First-principles data

With PBEsol, we obtain for the band of the bend of CH bonded to two C (mixed with the bend of NH bonded to C and Hf; C-C stretch of CH bonded to two C; the 3rd highest in wavenumber of 9 such; one mode per cell) at the reacting site after the step OH* + aniline → NHPh* + H2O on hydroxylated monoclinic HfO<sub>2</sub>(-111) slab carrying 2.3 bridging and 2.3 terminal OH groups per square nanometer (1.3 nm² surface cell) (remark: such values missed their lab check in r2SCAN+rVV10; the product may have lower forms) a harmonic wavenumber of 1290 cm-1.
Calculations on the N<sub>O</sub>-V<sub>Zn</sub> associate in ZnO (minimum-energy configuration at every charge state) with r2SCAN (remark: not checked against measurements) yield a transition level above valence band (+1/-2) of 0.81 eV, a pressure coefficient of the transition level's height above the valence band (+1/-2) of -24 meV/GPa and a pressure coefficient of the transition level's depth below the conduction band (+1/-2) of 35 meV/GPa.
With HSE06, we obtain for a vacant O site near the interface of SiO<sub>2</sub> on the (001) surface of Si<sub>0.75</sub>Ge<sub>0.25</sub> strained to Si (layer: amorphous SiO<sub>2</sub>, distance from interface 2: 0.7 Å, bonded atoms: 2 Si) (remark: one site in one model; one charge is only metastable; this method missed its lab check; includes rebonding) a vertical level above valence band of Si0.75Ge0.25 (charge +1 to 0) of 0.97 eV, a relaxation energy after the vertical transition (charge +1 to 0) of 2.71 eV and a mass-weighted displacement ΔQ between the charge states (+1/0) of 11.1 amu^½ Å.
Calculations on the reaction In(py)* + 3 F* → In vacancy + InF3(py)(g) (py = pyridine) at a top In atom (originally bonded to 3 O and 3 F) on fluorinated bixbyite In<sub>2</sub>O<sub>3</sub>(111) with 3.4 F/nm² (1.78 nm² supercell) with ωB97M-V//r2SCAN+rVV10 (remark: not checked against measurements; a state may be metastable) yield a desorption energy of the etch product of 5.77 eV.
Calculations on the Ti<sub>i</sub> defect in 4H-SiC with DD-RSH-CAM (remark: a lower state may be missing; less sure for a partly filled d or f shell; this method missed its lab check) yield a transition level above valence band (+1/0) of 2.98 eV and a transition level below conduction band (+1/0) of 0.35 eV.
Calculations on Al on Zn's site with added H near the interface of amorphous HfO2 on amorphous InGaZn4O7 (6.8 Å into the amorphous InGaZn4O7 from interface 1) with HSE06 (remark: one site in one model) yield a net spin moment (charge state +2) of 0.00 μB.
With one-shot HSE06 on r2SCAN+rVV10 orbitals and geometries, we obtain for a free-standing (110) film of 6 cation layers cut from tetragonal (P42/nmc) ZrO2 (indexed on a 3.6 × 3.6 × 5.2 Å cell, with 4 H2O taken up on each face per 26 Å² cell) (remark: the same calculation in r2SCAN+rVV10 missed its lab check) a surface energy (mean of both faces, relative to the crystal and free H2O at 0 K) of -0.8 J/m2 and an energy change from the bare film (per H2O taken up, negative if favorable) of -1.048 eV.
With vdW-DF2, we obtain for atomic O adsorbed on TiN(111), with a full layer of O in the places of the next N (adsorbate density 1.08 nm^-2) (remark: not checked against measurements; an idealized termination; a bond of the surface opens) an adsorption energy (negative if bound) of -6.13 eV and an adsorption energy (against half a free O2 molecule) of -3.44 eV.